Calculations on BaMg<sub>12</sub> (#139) with r2SCAN (remark: metallic, and in good metals electrons carry most of the heat) yield a B/G of 1.36, a longitudinal sound velocity of 5.61 km s⁻¹, a transverse wave speed c<sub>T</sub> of 3.42 km s⁻¹, an average sound velocity of 3.78 km s⁻¹, a Debye characteristic temperature of 382 K and a minimal lattice thermal conductivity (k<sub>min</sub>) of 0.80 W/m·K.
Calculations on SrBiSb (#11) with r²SCAN+rVV10 (remark: metallic, and in good metals electrons carry most of the heat) yield a B/G of 1.88, a longitudinal sound velocity of 2.91 km s⁻¹, a transverse wave speed c<sub>T</sub> of 1.62 km s⁻¹, an average sound velocity of 1.81 km s⁻¹, a Debye characteristic temperature of 168 K and a minimal lattice thermal conductivity (k<sub>min</sub>) of 0.33 W/m·K.
Calculations on Cu<sub>2</sub>BS<sub>3</sub> (#9) with r2SCAN (remark: metallic, and in good metals electrons carry most of the heat) yield a B/G of 2.45, a longitudinal sound velocity of 6.17 km s⁻¹, a transverse wave speed c<sub>T</sub> of 3.17 km s⁻¹, an average sound velocity of 3.55 km s⁻¹, a Debye characteristic temperature of 427 K and a minimal lattice thermal conductivity (k<sub>min</sub>) of 1.1 W/m·K.
With r2SCAN, we obtain for Pt<sub>3</sub>AuB (#12) (remark: metallic, and in good metals electrons carry most of the heat) a B/G of 4.77, a longitudinal sound velocity of 3.92 km s⁻¹, a transverse wave speed c<sub>T</sub> of 1.59 km s⁻¹, an average sound velocity of 1.80 km s⁻¹, a Debye characteristic temperature of 219 K and a minimal lattice thermal conductivity (k<sub>min</sub>) of 0.66 W/m·K.
With r2SCAN, we obtain for K<sub>2</sub>HfF<sub>6</sub> (#225) a B/G of 2.74, a longitudinal sound velocity of 2.58 km s⁻¹, a transverse wave speed c<sub>T</sub> of 1.28 km s⁻¹, an average sound velocity of 1.43 km s⁻¹, a Debye characteristic temperature of 166 K and a minimal lattice thermal conductivity (k<sub>min</sub>) of 0.43 W/m·K.
With r2SCAN, we obtain for wadeite-type Rb<sub>2</sub>TiSi<sub>3</sub>O<sub>9</sub> a B/G of 1.43, a longitudinal sound velocity of 6.54 km s⁻¹, a transverse wave speed c<sub>T</sub> of 3.93 km s⁻¹, an average sound velocity of 4.35 km s⁻¹, a Debye characteristic temperature of 540 K and a minimal lattice thermal conductivity (k<sub>min</sub>) of 1.4 W/m·K.
With r2SCAN, we obtain for Sc<sub>5</sub>Ni<sub>2</sub>Te<sub>2</sub> (#62) (remark: metallic, and in good metals electrons carry most of the heat) a B/G of 1.83, a longitudinal sound velocity of 5.00 km s⁻¹, a transverse wave speed c<sub>T</sub> of 2.81 km s⁻¹, an average sound velocity of 3.13 km s⁻¹, a Debye characteristic temperature of 338 K and a minimal lattice thermal conductivity (k<sub>min</sub>) of 0.78 W/m·K.
Calculations on AgPd(SO<sub>4</sub>)<sub>2</sub> (#12) with r2SCAN yield a B/G of 2.29, a longitudinal sound velocity of 4.41 km s⁻¹, a transverse wave speed c<sub>T</sub> of 2.32 km s⁻¹, an average sound velocity of 2.59 km s⁻¹, a Debye characteristic temperature of 329 K and a minimal lattice thermal conductivity (k<sub>min</sub>) of 0.92 W/m·K.
Calculations on C<sub>8</sub>H<sub>9</sub>NS (#14) with r²SCAN+rVV10 yield a B/G of 2.15, a longitudinal sound velocity of 3.86 km s⁻¹, a transverse wave speed c<sub>T</sub> of 2.07 km s⁻¹, an average sound velocity of 2.31 km s⁻¹, a Debye characteristic temperature of 324 K and a minimal lattice thermal conductivity (k<sub>min</sub>) of 0.98 W/m·K.
With r2SCAN, we obtain for Ba<sub>6</sub>Sr<sub>8</sub>Ca (#148) a B/G of 2.00, a longitudinal sound velocity of 2.42 km s⁻¹, a transverse wave speed c<sub>T</sub> of 1.33 km s⁻¹, an average sound velocity of 1.48 km s⁻¹, a Debye characteristic temperature of 112 K and a minimal lattice thermal conductivity (k<sub>min</sub>) of 0.18 W/m·K.
Calculations on PdCu<sub>5</sub>Zn<sub>4</sub> (#12) with r2SCAN (remark: metallic, and in good metals electrons carry most of the heat) yield a B/G of 3.29, a longitudinal sound velocity of 4.71 km s⁻¹, a transverse wave speed c<sub>T</sub> of 2.19 km s⁻¹, an average sound velocity of 2.47 km s⁻¹, a Debye characteristic temperature of 315 K and a minimal lattice thermal conductivity (k<sub>min</sub>) of 0.93 W/m·K.
Calculations on BaZr(AsO<sub>4</sub>)<sub>2</sub> (#147) with r2SCAN yield a B/G of 1.22, a longitudinal sound velocity of 3.96 km s⁻¹, a transverse wave speed c<sub>T</sub> of 2.48 km s⁻¹, an average sound velocity of 2.73 km s⁻¹, a Debye characteristic temperature of 324 K and a minimal lattice thermal conductivity (k<sub>min</sub>) of 0.79 W/m·K.
Calculations on TaMnFeGa (#216) with r2SCAN (remark: metallic, and in good metals electrons carry most of the heat) yield a B/G of 2.71, a longitudinal sound velocity of 4.70 km s⁻¹, a transverse wave speed c<sub>T</sub> of 2.34 km s⁻¹, an average sound velocity of 2.62 km s⁻¹, a Debye characteristic temperature of 322 K and a minimal lattice thermal conductivity (k<sub>min</sub>) of 0.89 W/m·K.
Calculations on YScN<sub>2</sub> (#166) with r2SCAN yield a B/G of 1.34, a longitudinal sound velocity of 8.50 km s⁻¹, a transverse wave speed c<sub>T</sub> of 5.20 km s⁻¹, an average sound velocity of 5.74 km s⁻¹, a Debye characteristic temperature of 727 K and a minimal lattice thermal conductivity (k<sub>min</sub>) of 1.9 W/m·K.
With r2SCAN, we obtain for Hf<sub>2</sub>TiNi<sub>3</sub>PdAs<sub>4</sub> (#6) (remark: metallic, and in good metals electrons carry most of the heat) a B/G of 2.18, a longitudinal sound velocity of 5.00 km s⁻¹, a transverse wave speed c<sub>T</sub> of 2.67 km s⁻¹, an average sound velocity of 2.98 km s⁻¹, a Debye characteristic temperature of 353 K and a minimal lattice thermal conductivity (k<sub>min</sub>) of 0.91 W/m·K.
With r2SCAN, we obtain for Rh<sub>4</sub>AgZn<sub>5</sub> (#123) (remark: metallic, and in good metals electrons carry most of the heat) a B/G of 2.37, a longitudinal sound velocity of 5.06 km s⁻¹, a transverse wave speed c<sub>T</sub> of 2.63 km s⁻¹, an average sound velocity of 2.94 km s⁻¹, a Debye characteristic temperature of 366 K and a minimal lattice thermal conductivity (k<sub>min</sub>) of 1.0 W/m·K.
With r²SCAN+U, we obtain for BaCo(CO<sub>3</sub>)F<sub>2</sub> (#173) a B/G of 2.13, a longitudinal sound velocity of 4.75 km s⁻¹, a transverse wave speed c<sub>T</sub> of 2.55 km s⁻¹, an average sound velocity of 2.85 km s⁻¹, a Debye characteristic temperature of 365 K and a minimal lattice thermal conductivity (k<sub>min</sub>) of 1.0 W/m·K.
Calculations on C14H12ClN5 (P-1) with r²SCAN+rVV10 yield a B/G of 1.82, a longitudinal sound velocity of 3.90 km s⁻¹, a transverse wave speed c<sub>T</sub> of 2.20 km s⁻¹, an average sound velocity of 2.45 km s⁻¹, a Debye characteristic temperature of 338 K and a minimal lattice thermal conductivity (k<sub>min</sub>) of 0.99 W/m·K.
With r²SCAN+rVV10, we obtain for C<sub>23</sub>H<sub>34</sub>O<sub>3</sub> (#1) a B/G of 3.23, a longitudinal sound velocity of 3.91 km s⁻¹, a transverse wave speed c<sub>T</sub> of 1.83 km s⁻¹, an average sound velocity of 2.06 km s⁻¹, a Debye characteristic temperature of 309 K and a minimal lattice thermal conductivity (k<sub>min</sub>) of 1.1 W/m·K.
Calculations on InCr<sub>2</sub>VO<sub>6</sub> (#146) with r²SCAN+U yield a B/G of 2.27, a longitudinal sound velocity of 7.67 km s⁻¹, a transverse wave speed c<sub>T</sub> of 4.04 km s⁻¹, an average sound velocity of 4.51 km s⁻¹, a Debye characteristic temperature of 613 K and a minimal lattice thermal conductivity (k<sub>min</sub>) of 1.8 W/m·K.
Calculations on Ba<sub>2</sub>AuS<sub>3</sub> (#71) with r²SCAN+rVV10 (remark: metallic, and in good metals electrons carry most of the heat) yield a B/G of 1.97, a longitudinal sound velocity of 3.90 km s⁻¹, a transverse wave speed c<sub>T</sub> of 2.14 km s⁻¹, an average sound velocity of 2.39 km s⁻¹, a Debye characteristic temperature of 235 K and a minimal lattice thermal conductivity (k<sub>min</sub>) of 0.50 W/m·K.
Calculations on Bi2CuSnSe5 (Cmc21) with r²SCAN+rVV10 (remark: metallic, and in good metals electrons carry most of the heat) yield a B/G of 2.01, a longitudinal sound velocity of 2.93 km s⁻¹, a transverse wave speed c<sub>T</sub> of 1.60 km s⁻¹, an average sound velocity of 1.79 km s⁻¹, a Debye characteristic temperature of 180 K and a minimal lattice thermal conductivity (k<sub>min</sub>) of 0.39 W/m·K.
With r²SCAN+rVV10, we obtain for Sr<sub>3</sub>As<sub>2</sub> (#62) a B/G of 1.62, a longitudinal sound velocity of 4.07 km s⁻¹, a transverse wave speed c<sub>T</sub> of 2.37 km s⁻¹, an average sound velocity of 2.63 km s⁻¹, a Debye characteristic temperature of 247 K and a minimal lattice thermal conductivity (k<sub>min</sub>) of 0.49 W/m·K.
Calculations on Nb<sub>2</sub>CoRh<sub>5</sub> (#38) with r2SCAN (remark: metallic, and in good metals electrons carry most of the heat) yield a B/G of 2.08, a longitudinal sound velocity of 6.14 km s⁻¹, a transverse wave speed c<sub>T</sub> of 3.32 km s⁻¹, an average sound velocity of 3.71 km s⁻¹, a Debye characteristic temperature of 456 K and a minimal lattice thermal conductivity (k<sub>min</sub>) of 1.2 W/m·K.
Calculations on C<sub>14</sub>H<sub>12</sub>B<sub>2</sub>O<sub>4</sub> (#14) with r²SCAN+rVV10 yield a B/G of 1.71, a longitudinal sound velocity of 5.41 km s⁻¹, a transverse wave speed c<sub>T</sub> of 3.10 km s⁻¹, an average sound velocity of 3.44 km s⁻¹, a Debye characteristic temperature of 484 K and a minimal lattice thermal conductivity (k<sub>min</sub>) of 1.4 W/m·K.
Calculations on Mg<sub>2</sub>Cu<sub>9</sub>In (#166) with r2SCAN (remark: metallic, and in good metals electrons carry most of the heat) yield a B/G of 3.67, a longitudinal sound velocity of 4.60 km s⁻¹, a transverse wave speed c<sub>T</sub> of 2.06 km s⁻¹, an average sound velocity of 2.32 km s⁻¹, a Debye characteristic temperature of 288 K and a minimal lattice thermal conductivity (k<sub>min</sub>) of 0.84 W/m·K.
With r2SCAN, we obtain for Ba<sub>2</sub>RhCuGa<sub>6</sub> (#166) (remark: metallic, and in good metals electrons carry most of the heat) a B/G of 2.05, a longitudinal sound velocity of 4.15 km s⁻¹, a transverse wave speed c<sub>T</sub> of 2.26 km s⁻¹, an average sound velocity of 2.52 km s⁻¹, a Debye characteristic temperature of 267 K and a minimal lattice thermal conductivity (k<sub>min</sub>) of 0.61 W/m·K.
Calculations on YRh2CuB (P4/mmm) with r2SCAN (remark: metallic, and in good metals electrons carry most of the heat) yield a B/G of 4.17, a longitudinal sound velocity of 5.17 km s⁻¹, a transverse wave speed c<sub>T</sub> of 2.20 km s⁻¹, an average sound velocity of 2.49 km s⁻¹, a Debye characteristic temperature of 305 K and a minimal lattice thermal conductivity (k<sub>min</sub>) of 0.90 W/m·K.
With r2SCAN, we obtain for post-perovskite NaZnF<sub>3</sub> a B/G of 2.31, a longitudinal sound velocity of 5.20 km s⁻¹, a transverse wave speed c<sub>T</sub> of 2.73 km s⁻¹, an average sound velocity of 3.05 km s⁻¹, a Debye characteristic temperature of 405 K and a minimal lattice thermal conductivity (k<sub>min</sub>) of 1.2 W/m·K.
With r2SCAN, we obtain for Ba<sub>4</sub>Pd<sub>2</sub>Au (#122) (remark: metallic, and in good metals electrons carry most of the heat) a B/G of 2.53, a longitudinal sound velocity of 2.47 km s⁻¹, a transverse wave speed c<sub>T</sub> of 1.26 km s⁻¹, an average sound velocity of 1.41 km s⁻¹, a Debye characteristic temperature of 128 K and a minimal lattice thermal conductivity (k<sub>min</sub>) of 0.26 W/m·K.
With r²SCAN+rVV10, we obtain for Ba<sub>2</sub>CdS<sub>3</sub> (#62) a B/G of 1.82, a longitudinal sound velocity of 4.14 km s⁻¹, a transverse wave speed c<sub>T</sub> of 2.33 km s⁻¹, an average sound velocity of 2.59 km s⁻¹, a Debye characteristic temperature of 255 K and a minimal lattice thermal conductivity (k<sub>min</sub>) of 0.53 W/m·K.
With r²SCAN+rVV10, we obtain for Y<sub>4</sub>BiTeSe<sub>2</sub> (#10) (remark: metallic, and in good metals electrons carry most of the heat) a B/G of 1.79, a longitudinal sound velocity of 4.42 km s⁻¹, a transverse wave speed c<sub>T</sub> of 2.50 km s⁻¹, an average sound velocity of 2.78 km s⁻¹, a Debye characteristic temperature of 277 K and a minimal lattice thermal conductivity (k<sub>min</sub>) of 0.59 W/m·K.